formula & space group & theory & remark & bulk over shear modulus & longitudinal sound speed [km/s] & transverse sound speed [km/s] & mean sound speed [km/s] & Debye temperature [K] & minimum lattice thermal conductivity [W/(m K)] \\
\hline
GdNbO4 & P2/c & r²SCAN & - & 2.36 & 6.02 & 3.13 & 3.50 & 448 & 1.3 \\
C$_7$H$_6$CuN$_5$ & P2$_1$, no. 4 & r²SCAN+rVV10 & - & 3.81 & 3.97 & 1.75 & 1.97 & 272 & 0.89 \\
Sc2PtZn & Fm-3m & r²SCAN & metallic, and in good metals electrons carry most of the heat & 2.34 & 4.75 & 2.48 & 2.77 & 315 & 0.79 \\
Be2PN3 & Cmc21 & r²SCAN & - & 1.19 & 12.3 & 7.77 & 8.55 & 1283 & 3.9 \\
V2SeS3 & Pm & r²SCAN+rVV10 & - & 1.71 & 4.24 & 2.43 & 2.70 & 305 & 0.73 \\
Rh$_2$ZnSi & P4/mmm, no. 123 & r²SCAN & metallic, and in good metals electrons carry most of the heat & 2.64 & 5.73 & 2.87 & 3.22 & 408 & 1.2 \\
Ag$_2$CdSnTe$_4$ & I$\bar{4}$2m, no. 121 & r²SCAN+rVV10 & - & 3.51 & 3.20 & 1.46 & 1.64 & 152 & 0.33 \\
MgMn2Te4 & Fd-3m & r²SCAN+rVV10 & metallic, and in good metals electrons carry most of the heat & 4.71 & 3.38 & 1.37 & 1.56 & 151 & 0.36 \\
La$_3$Ag$_3$Sb$_4$ & I$\bar{4}$3d, no. 220 & r²SCAN+rVV10 & - & 1.82 & 4.00 & 2.25 & 2.51 & 251 & 0.54 \\
Sc$_3$RuGaAl$_2$Ge$_2$ & Amm2, no. 38 & r²SCAN & metallic, and in good metals electrons carry most of the heat & 1.44 & 6.31 & 3.79 & 4.19 & 482 & 1.2 \\
delta-lanthanum metaborate & - & r²SCAN & - & 1.63 & 8.25 & 4.80 & 5.32 & 759 & 2.3 \\
Ni2GaSi3 & C2221 & r²SCAN & metallic, and in good metals electrons carry most of the heat & 1.63 & 7.19 & 4.17 & 4.63 & 586 & 1.6 \\
Sr$_5$Ga$_5$Si & P$\bar{6}$m2, no. 187 & r²SCAN & metallic, and in good metals electrons carry most of the heat & 1.76 & 3.95 & 2.24 & 2.50 & 249 & 0.53 \\
RhV$_3$O$_9$ & C2/c, no. 15 & r²SCAN & - & 1.63 & 4.94 & 2.87 & 3.19 & 384 & 0.97 \\
ordered Hf$_{0.5}$Ti$_{0.5}$Fe & P4/mmm, no. 123 & r²SCAN & metallic, and in good metals electrons carry most of the heat & 1.81 & 5.75 & 3.25 & 3.61 & 446 & 1.2 \\
calcium hexaborate (CaB$_6$O$_{10}$) & P2$_1$/c, no. 14 & r²SCAN & - & 1.75 & 6.97 & 3.97 & 4.41 & 605 & 1.8 \\